Simulation summary

Crystal & Space group & Case & Method & Remark & Result \\
\hline
KHI$_{2}$ (1 0 0) & I4/mcm, No. 140 & d$_{slab}$ = 3.9 Å & HSE & - & IP 6.9 eV \\
Cu$_{2}$GeSTe$_{2}$ (1 0 0) & Imm2, No. 44 & d$_{slab}$ = 4.2 Å & r2SCAN+SOC & - & electron affinity χ 3.9 eV \\
TlCs$_{2}$Sb (0 1 0) & Imm2, No. 44 & d$_{slab}$ = 9.4 Å & r²SCAN & - & electron affinity χ 1.8 eV \\
Si$_{2}$CN$_{4}$ & Aea2, No. 41 & Ir substituting for Si, 12.5% Ir substitution & HSE & - & calculated largest gap near E$_{F}$ 1.684 eV; calculated energy gap between occupied and unoccupied states 1.684 eV; total spin magnetic moment of the cell 1 Bohr magnetons; maximum spin magnetic moment on a single atom 0.426 Bohr magnetons \\
BaHOBr & Pnma & - & HSE & - & calculated direct gap E$_{g}$,dir 5.690 eV \\
Ta$_{2}$AlTiC$_{4}$ & P2/m, No. 10 & neutral Ta on the Ti site, cell size N$_{atoms}$ = 32 & r2SCAN+rVV10 & - & density of states N(E) averaged over approximately E$_{F}$ ± 0.4 eV 0.231 states/eV per atom \\
bismuth(III) telluride & - & neutral Te vacancy (site 3 of 3) in a sheet, cell size N$_{atoms}$ = 30 & HSE & - & electron affinity χ 4.0 eV \\
NiAs-type AlP & P63/mmc & - & AM05 & - & density of states N(E) averaged over approximately E$_{F}$ ± 0.4 eV 0.191 states/eV per atom \\
SrMgPt2Zn & I-4m2 & - & r²SCAN & - & density of states N(E) averaged over approximately E$_{F}$ ± 0.2 eV 0.349 states/eV per atom \\
Cd$_{7}$MgTe$_{8}$ & Fmm2, No. 42 & neutral Te vacancy (site 1 of 4), pure-element reservoirs, 32-atom supercell & DFT-LDA & doubtful: it includes the strain energy of another functional's geometry & defect formation enthalpy ΔH$_{f}$ 3.0 eV \\
MnTi$_{5}$Cr$_{2}$Zr$_{4}$ & Amm2, No. 38 & - & GGA-PBEsol & - & ρ$_{calc}$ 6.282 g/cm3; average distance from each atom to its closest neighbor 2.557 Å; a 7.645 Å; lattice parameter b 5.603 Å; c lattice constant 9.418 Å; average distance from Mn to its 12 nearest neighbors 2.804 Å \\
GaPd$_{2}$La (11$\bar{2}$0) & R$\bar{3}$m, No. 166 & d$_{slab}$ = 8.8 Å & WC & - & density of states N(E) averaged over approximately E$_{F}$ ± 0.2 eV 0.665 states/eV per atom \\
VHfCr$_{2}$N$_{4}$ (11$\bar{2}$0) & R3m, No. 160 & d$_{slab}$ = 7.6 Å & GGA-PBEsol & doubtful & density of states N(E) averaged over approximately E$_{F}$ ± 0.2 eV 0.508 states/eV per atom; degree of spin polarisation around E$_{F}$ 5.87 %; maximum spin magnetic moment on a single atom 2.195 Bohr magnetons \\
GaAg$_{6}$Au$_{5}$ & Immm, No. 71 & - & GGA-PBEsol & - & density of states N(E) averaged over approximately E$_{F}$ ± 0.4 eV 0.273 states/eV per atom \\
V$_{2}$Ti$_{3}$ZrC$_{6}$ (1 1 0) & C2/m, No. 12 & d$_{slab}$ = 8.7 Å & r²SCAN & - & average distance from each atom to its closest neighbor 2.024 Å; slab thickness between the outermost nuclei 7.802 Å; separation of the closest pair of atoms 1.860 Å \\
InAgCd$_{2}$S$_{4}$ & Cm, No. 8 & - & GGA-PBEsol & - & B$_{0}$ 60 GPa \\
Fe13Ge3 & Pm-3m & Cd substituting for Ge, 1 in 6 & r²SCAN & - & density of states N(E) averaged over approximately E$_{F}$ ± 0.4 eV 0.606 states/eV per atom; degree of spin polarisation around E$_{F}$ -42.70 %; total spin magnetic moment of the cell 67.69 Bohr magnetons; maximum spin magnetic moment on a single atom 2.861 Bohr magnetons \\
Co$_{4}$WTa (10$\bar{1}$0) & P6$_{3}$mc, No. 186 & d$_{slab}$ = 8.1 Å & r²SCAN & - & work function 4.4 eV \\
Bi$_{2}$STeI$_{2}$ & Pm, No. 6 & free-standing 2D crystal, 2 ML & HISS+SOC & - & calculated VBM–CBM gap 0.7 eV \\
Bi$_{2}$Ti$_{2}$Sr$_{2}$OF$_{2}$ & I4/mmm, No. 139 & - & GGA-PBEsol & - & density of states N(E) averaged over approximately E$_{F}$ ± 0.2 eV 0.388 states/eV per atom \\
Cu$_{2}$Rh$_{5}$Mn & I4/mmm, No. 139 & neutral Rh on the Mn site, cell size N$_{atoms}$ = 32 & r2SCAN+rVV10 & - & density of states N(E) averaged over approximately E$_{F}$ ± 0.4 eV 1.060 states/eV per atom; degree of spin polarisation around E$_{F}$ 21.48 %; total spin magnetic moment of the cell 7.481 Bohr magnetons; maximum spin magnetic moment on a single atom 3.653 Bohr magnetons \\
NiNb$_{3}$ & Pm$\bar{3}$n, No. 223 & neutral Ni vacancy, 32-atom cell, Ni-rich growth conditions & BEEF-vdW & doubtful: it includes the strain energy of another functional's geometry & defect formation enthalpy ΔH$_{f}$ 3.3 eV \\
Al$_{3}$PtTaTi (0 1 0) & Amm2, No. 38 & d$_{slab}$ = 11.6 Å & GGA-PBEsol & - & surface energy 2.1 J/m^2 \\
Y$_{4}$CS$_{3}$ & I4/mmm, No. 139 & - & PET-OMat-S (machine-learned potential) & - & polycrystalline shear modulus in the Voigt-Reuss-Hill approximation 59.96 GPa; modulus of elasticity (Hill average) 148.3 GPa; C$_{11}$ 228.8 GPa; C$_{12}$ 28.31 GPa; C$_{13}$ 32.45 GPa; C$_{33}$ 202.5 GPa \\
Pd$_{5}$MnMg$_{4}$ (1 1 0) & P4/mmm, No. 123 & d$_{slab}$ = 6.4 Å & r²SCAN & not the ground state & net magnetic moment μ 0.4 μ_B/atom \\
Li3N & P6/mmm & O substituting for N, 1 in 8 & LAK & - & maximum spin magnetic moment on a single atom 0.057 Bohr magnetons \\
Li2TlCl3 & Immm & (010) surface, 7.7 Å film & DFT-LDA & - & IP 6.5 eV \\
Ca$_{4}$Sb$_{2}$N & I4/mmm, No. 139 & - & GGA-PBEsol & - & formation energy from the elements -1.0 eV atom⁻¹ \\
CuZrLa (0 0 1) & Cmcm, No. 63 & d$_{slab}$ = 7.4 Å & r²SCAN & - & work function 3.5 eV \\
TiWHf$_{2}$C$_{4}$ & R3m, No. 160 & - & HSE12s & - & calculated VBM–CBM gap 0.0 eV \\
Ti$_{3}$ZrN$_{4}$H$_{4}$ & I4mm, No. 107 & - & r²SCAN & - & formation energy from the elements -0.9 eV atom⁻¹ \\
HgCa$_{2}$I$_{4}$ & R$\bar{3}$m, No. 166 & free-standing 2D crystal, 2 ML & r²SCAN & - & direction-averaged hole mass m$_{h}$ (harmonic mean) 3.514 m₀ \\